DFT results

Formula  Case  Functional  Remark  O 1s XPS binding energy shift (initial-state approximation) referenced to the mean of all O sites in the defect-free film [eV]  O 1s BE shift (initial state only, same atom, defective minus pristine) [eV]
amorphous InGaZnO4 of low density (5.53 g/cm³)  O atom (bonded to 2 In, 1 Ga and 1 Zn; 2.68 Å from the defect) at an O vacancy holding two H (charge +2; as one H on metal and a hydroxyl; the missing O was bonded to 2 In and 2 Zn; nearest metals In at 1.9 Å, In at 2.1 Å, Zn at 2.4 Å, Zn at 3.1 Å and Ga at 3.6 Å)  DFT (r2SCAN)  not checked against measurements; a learned potential made the glass; without the cell's charged background, about 0.2 eV higher per unit of positive charge; with the core hole its sign may differ  0.94  0.49